θ-aluminum(III) oxide, nearest-neighbor Si_Al–N_O pair, charge +1, spin 1/2, on the Al site with 4 O at a mean 1.77 Å and the O site with 3 Al at a mean 1.79 Å, about C1 symmetry, nucleus: O with 3 Al at 1.76 to 1.86 Å, 2.89 Å from the atom with the most spin by HSE → isotropic part of the ¹⁷O hyperfine tensor -2.89 MHz, ¹⁷O dipolar hyperfine coupling T (A∥ = a_iso + 2T) -3.93 MHz, ¹⁷O C_Q 3.67 MHz, asymmetry parameter η 0.35, spin-up minus spin-down electron count in the atom's Voronoi cell 0.021 electrons, net s-electron spin within the atom's projector augmented-wave sphere 0.001 electrons
OH⁻-mediated scission of the Sn–O bond of Sn(OH)3–OIn(OH)2(H2O) in water (cluster model for In/Ga/Zn/Sn oxides like IGZO and ITO), 1 M etchant, +3 explicit H2O, hydrolytic cleavage by PBE0-D3(BJ)/SMD//B3LYP-D4 (remark: this method missed its lab check; the change with temperature is unreliable; the metal has fewer neighbors than in many solids, so may react far more easily than its film; the metal may hold too few waters; ωB97M-V's barriers on metals are below measured ones; forms with a further bridge, which can be much lower, were left out) → log10(k_Eyring/s⁻¹) per bond at 80 °C with 1 mol/L etchant 6.6
a 6-layer stack of MoS2 in AbA CaC AbA BcB AbA BcB stacking, sites lettered from the bottom, anions in capitals by optB86b-vdW (remark: not checked against measurements) → VBM relative to the vacuum level above -5.526 eV, conduction band minimum relative to the top vacuum level -4.587 eV
gas-phase reaction RuCp2 + Si(OH)(OSiH3)3 → RuCp(OH) + Si(OSiH3)3(cyclo[CHCHCHCHCH]), second reactant: a molecular model of a lone silanol; surface modeled: silica by ωB97X-D3(BJ) (remark: another of the model's groups binds in the highest saddle, which may lie too low) → TS entropy at 298 K and 1 bar relative to separated reactants (singlet pathway, step 2 of 2) -233.6 J/(mol K), zero-point correction to the barrier measured from the separated reactants for step 2 of 2 on the singlet pathway 7.1 kJ mol⁻¹
the product complex of the gas-phase ligand exchange Ta((CH3)3CN)(N(CH3)2)3 + BCl3 → Ta((CH3)3CN)(N(CH3)2)2Cl + BCl2N(CH3)2, singlet by PBE0-D3(BJ)//ωB97X-D3(BJ) (remark: not checked against measurements) → H_rel (298 K, separated reactants as zero) -265.9 kJ mol⁻¹
scission of the Si-N bond of Si(OH)3-NHSi(OH)3 (a Si3N4 model cluster) by H2PO4⁻ in aqueous solution, extra explicit waters: 3, etchant: 1 M, mechanism: associative by LC-ωPBE-D3(BJ)/SMD//B3LYP-D4 (remark: this method missed its lab check; ωB97M-V's Si-N barriers are far below those from measured etch rates) → effective activation Gibbs energy at 25 °C (maximum rise above the lowest preceding minimum, reactants included) 56.7 kJ mol⁻¹, log10(k_Eyring/s⁻¹) per bond at 25 °C with 1 mol/L etchant 2.9
H interstitial in amorphous In-Sn-O (In:Sn = 9:1), Δμ = 0 relative to ½H2, E_F = CBM, sample 3 with 153 atoms by HSE06 (relaxed in HSE06) (remark: a learned potential made the glass; not checked against measurements; includes a lasting rearrangement of the glass) → lowest formation energy over all sites for a hydroxyl next to two trapped electrons at charge -1 0.68 eV
w-aluminium nitride, Mo_Al center, net magnetization 2 μB (q = +1), 1 μB (q = 0) by HSE (remark: the spin is unsure; such values missed their lab check) → relaxation energy in charge state +1, from the equilibrium geometry of charge state 0 0.75 eV, Huang–Rhys S of the final charge state +1 after a vertical transition at the geometry of charge state 0 17, effective mode energy in charge state +1, one-dimensional +1/0 configuration coordinate 36 meV, relaxation energy in charge state 0, from the equilibrium geometry of charge state +1 0.74 eV, Huang–Rhys S of the final charge state 0 after a vertical transition at the geometry of charge state +1 17, effective mode energy in charge state 0, one-dimensional +1/0 configuration coordinate 37 meV
perovskite phase of NaTaO3, (001)-oriented film under +2% biaxial strain, space group P1, pseudocubic setting with a ≤ b by r²SCAN+rVV10 (remark: not checked against measurements) → average polar shift of Ta in the a direction 0.068 Å, mean polar displacement Δ_Ta along b 0.015 Å, polar displacement parallel to c averaged over tantalum sites 0.005 Å
amorphous Ga-Zn mixed oxide with a molar Ga-to-Zn ratio of 1:1, Ga atom (bonded to 5 O; 3.35 Å from the defect) at an O vacancy holding one H (charge -1; as H on metal; the missing O was bonded to 1 Ga and 3 Zn; nearest metals Zn at 1.7 Å, Zn at 1.9 Å, Ga at 2.2 Å, Zn at 2.6 Å and Ga at 3.2 Å) by HSE06 on r²SCAN geometries (remark: such values missed their lab check; a learned potential made the glass; metals trap two of the electrons; the sign means little, as η is near 1) → ⁷¹Ga QCC (C_Q) 8.3 MHz
4H-carborundum, nearest-neighbor Cl_C–As_Si pair, hh configuration (C at an h site, Si at an h site), magnetic moment 0 μB in charge state 0 and 1 μB in charge state -1 by HSE (remark: depends on the cell's size; such barriers missed their lab check, and real ones can be far lower) → E_b,n (classical, CC diagram, q = 0 before capture) 0.13 eV, Marcus barrier for electron capture in charge state 0 0.12 eV
amorphous In-Ga mixed oxide with a molar In-to-Ga ratio of 2:1, Ga atom (bonded to 6 O; to 5 O without the defect; 2.58 Å from the defect) at two interstitial H from a split H2 (charge 0; as one H on metal and a hydroxyl; the metals nearest to either H are In at 1.8 Å, Ga at 2.6 Å, In at 2.7 Å, In at 2.7 Å and In at 2.8 Å) by LAK on r²SCAN geometries (remark: such values missed their lab check; a learned potential made the glass) → ⁷¹Ga QCC (C_Q) -11.4 MHz
antiparallel AbC BaaB stacking of a GaSe-prototype AlS layer on a HfS2 layer, atomic planes listed from the bottom, A/B/C for anions, layers strained to share one in-plane unit cell by DFT-LDA (remark: not checked against measurements) → VBM relative to the vacuum level above -6.285 eV, conduction band minimum relative to the top vacuum level -5.473 eV
cubic AlGa7As8 (space group #216), Ta_Al center, atomically ordered alloy by DD-RSH-CAM (remark: spin-orbit coupling matters here, and is left out; less sure for a partly filled d or f shell; a charge may not be stable) → double donor level (2+/+) above E_v 0.19 eV, double donor level (2+/+) below E_c 1.52 eV
hexagonal boron nitride, nearest-neighbor Mg_B–Mg_B pair, at the measured lattice, charge -1, spin 1/2, about C1 symmetry, nucleus: N with 1 B at 1.38 Å and 2 Mg at 1.92 to 2.00 Å, with the most spin by DD-PBE0 on HSE06 geometries (remark: this charge is never the stable one) → isotropic ¹⁴N hfcc 30.8 MHz, dipolar hyperfine coupling T of ¹⁴N (A∥ = A_iso + 2T) 39.0 MHz, quadrupolar coupling constant C_Q for nitrogen-14 4.43 MHz, spin-up minus spin-down electron count in the atom's Voronoi cell 0.797 electrons
K_i in amorphous W2C, initially placed in the largest voids and relaxed, averaged over sites by PBEsol on r²SCAN geometries (remark: the same calculation in r2SCAN missed its lab check; a learned potential made the glass; other atoms move most in some hops; single hops understate the barrier to diffusion) → single-hop diffusion barrier, easiest hop 2.94 eV
the aqueous equilibrium [TaO(C2H4NO2)(OH)3]⁻ + H2O ⇌ [TaO(C2H4NO2)(OH)4]²⁻ + H⁺, ligand, in any protonation state: glycinate by ωB97M-V/C-PCM//B3LYP-D4 with no outer waters and a literature proton hydration energy (remark: the same calculation in ωB97M-V/SMD missed its lab check) → acidity constant pK_a at 25 °C 17.7
C-type yttrium sesquioxide, vanadium at the Y position, Y sublattice position coordinated by 6 O atoms, mean separation 2.28 Å, total spin magnetization 1 μB (charge state +1), 2 μB (charge state 0) by r²SCAN + one-dimensional multiphonon theory with HSE06 coupling (remark: a real capture probably passes through an excited state; the host also self-traps holes; such values missed their lab check badly, and real capture can be far faster) → σ_p (direct multiphonon, 300 K, q = 0) 3e-18 cm²
cubic AlSc (space group #221), vacancy-mediated Pt diffusion, replacing scandium, with a scandium-site vacancy as its partner by RPBE on r²SCAN geometries (remark: the same calculation in r2SCAN missed its lab check; the whole cell distorts, so it may depend on the cell's size; may not be converged with the cell's size; an upper bound) → E_a for diffusion at constant c_v 0.84 eV
cubic nickel disilicide (space group #225), Cd_Si center by optB86b-vdW on r²SCAN geometries (remark: not checked against measurements) → dissolution energy of Cd with elemental bulk Cd and Si as reference states 0.66 eV
bilayer with PtSe2 below and SnSSe above, AbC BaC stacking, SnSSe layered Se-Sn-S from the bottom, atomic planes listed from the bottom, A/B/C for anions, layers strained to share one in-plane unit cell by optB86b-vdW (remark: not checked against measurements; sensitive to the choice of valence shells) → relative energy ΔE (reference: AbC AcB stacking) -3.11 meV per unit cell, interlayer spacing d (between the facing atomic planes) 3.011 Å
perovskite cell of 8 SrTiO3 units with 4 of its strontium atoms replaced by barium, one quasi-random cell, (111) film at 0% biaxial strain, space group Cc, pseudocubic axes a ≤ b ≤ c, single domain at 0 K and fixed strain by DFT-LDA (remark: the same calculation in r2SCAN+rVV10 missed its lab check; for one orientation of the dopants; the cell is polar, so this may be a frozen ferroelectric's response; omits the quantum motion that keeps real SrTiO3 non-polar) → lowest principal static dielectric constant 133, second-largest eigenvalue of the total (electronic + ionic) dielectric tensor 277, highest principal value of the static permittivity tensor 286
Gd-doped wurtzite GaN with Gd on 33.3% of cation sites, uniform switching path through layered-hexagonal, (0001) film, ε_biax = -2%, one quasirandom Ga32Gd16N48 cell by r²SCAN+rVV10 → spontaneous polarisation along c, taken as half the switched charge 117.7 μC/cm², mean anion displacement between the two polarization states, relative to the cations 1.328 Å, effective anion charge averaged over the switching path -2.91 e
amorphous Ga-Zn mixed oxide with a molar Ga-to-Zn ratio of 1:2, O atom (bonded to 1 Ga and 2 Zn; 2.82 Å from the defect) at an O vacancy holding one H (charge +1; as H on metal; the missing O was bonded to 1 Ga and 3 Zn; nearest metals Ga at 1.8 Å, Zn at 2.0 Å, Zn at 2.3 Å, Zn at 3.1 Å and Ga at 3.4 Å) by HSE06 on r²SCAN geometries (remark: such values missed their lab check; a learned potential made the glass; includes a lasting rearrangement of the glass) → ¹⁷O quadrupolar coupling constant C_Q 5.92 MHz
rhombohedral perovskite lanthanum aluminium oxide, B_O center, growth conditions chosen to minimise the dopant's formation energy, chemical potentials of -0.6 eV (B) and -5.63 eV (O) referenced to the elements by r²SCAN with HSE06 band edges (remark: not checked against measurements) → formation energy at the VBM for charge state -2 13.28 eV, formation energy at the VBM for charge state -3 18.10 eV
Rh(cycloocta-1,5-diene)(C5H5)_ads → Rh(cyclo[CCH2CH2CHCHCH2CH2CH])(C5H5)_ads + H_ads on the (100) facet of rhodium, cod: 1,5-cyclooctadiene by rev-vdW-DF2 (remark: this method missed its lab check; only an estimate, as no saddle converged) → transition-state energy relative to the adsorbed reactant 0.53 eV, saddle-point energy with respect to the gaseous reactant -1.44 eV
amorphous 4:1:1 indium-gallium-zinc oxide, O atom (bonded to 2 In and 1 Ga; 3.96 Å from the defect) at interstitial H (charge -1; as a hydroxyl; nearest metals Ga at 2.4 Å, In at 2.7 Å, In at 2.7 Å, In at 2.9 Å and In at 3.1 Å) by r²SCAN (remark: such values missed their lab check; a learned potential made the glass; metals trap two of the electrons, and in HSE06 such forms are almost never as stable as charge +1; includes a lasting rearrangement of the glass) → ¹⁷O quadrupolar coupling constant C_Q 4.57 MHz, electric field gradient asymmetry parameter 0.27
YAl3N4 (space group Cm), Ag on Y's site, an ordered alloy by r²SCAN with HSE06 band edges → E_ZPL (electron capture, initial charge 0) 2.06 eV, Franck-Condon shift d_FC for capture of an electron by a center of charge 0 0.46 eV, average phonon energy for electron capture in charge state 0 71 meV, lower bound on the Huang–Rhys factor S for electron capture in charge state 0 6.5, classical ΔE_b for nonradiative electron capture at charge 0 1.38 eV, PL FWHM (300 K, electron capture, initial charge 0) 0.46 eV
amorphous 2:1:2 indium-gallium-zinc oxide, H atom (of a hydroxyl; nearest O at 1.031 and 1.47 Å; its O has Ga at 1.98 Å (which has 4 O), In at 2.24 Å (5 O), In at 2.31 Å (6 O)) at interstitial H (charge +1; as a hydroxyl; nearest metals In at 2.6 Å, In at 2.7 Å, Ga at 2.7 Å, In at 2.8 Å and In at 3.0 Å) by r²SCAN (remark: such values missed their lab check, which had only other elements; a learned potential made the glass) → ²H NMR quadrupolar coupling parameter C_Q 0.131 MHz, electric field gradient asymmetry parameter 0.12
amorphous In-Ga-Zn oxide (In:Ga:Zn = 1:3:6), O atom (bonded to 1 In and 2 Zn; 3.72 Å from the defect) at an O vacancy with one H 2.4 Å away (charge -1; as H on metal; the missing O was bonded to 2 In, 1 Ga and 1 Zn; the metals nearest to the vacant site are In at 1.7 Å, Ga at 1.9 Å, Zn at 2.3 Å, In at 2.6 Å and Zn at 3.4 Å) by r²SCAN (remark: not checked against measurements; a learned potential made the glass; it may ionize in a larger cell; metals trap two of the electrons, and in HSE06 such forms are almost never as stable as charge +1; without the cell's charged background, about 0.2 eV higher per unit of positive charge; with the core hole its sign may differ) → O 1s binding energy shift in the initial-state approximation, relative to the O mean in the pristine film -0.28 eV, O 1s binding energy shift without final-state effects, relative to the same atom in the absence of the defect 0.16 eV
hafnium zirconate (space group #7), nearest-neighbor Sr_Hf–Sc_Hf pair, polar orthorhombic phase, Hf and Zr in alternate (001) planes, charge 0, spin 1/2, about C1 symmetry, nucleus: Zr with 7 O at 2.01 to 2.29 Å, 4.04 Å from the atom with the most spin by DD-PBE0 on HSE06 geometries (remark: a lower, rearranged state exists; the isotropic part is numerically unsure by about 3 MHz; the isotropic part lacks core polarization) → isotropic component of the ⁹¹Zr hyperfine tensor -19.0 MHz
Ru(0001), with a full layer of H in fcc hollows, Si atom (bonded to 3 H, and to 3 Ru of the surface) of intact adsorbed SiH2, coverage 0.99 per nm² by r²SCAN ΔSCF on r²SCAN+rVV10 geometries (remark: its lab check passed, but had no case like this; a bond of the surface opens) → E_B(Si 2p3/2) (E_F = 0, calibrated to one experimental line) 99.57 eV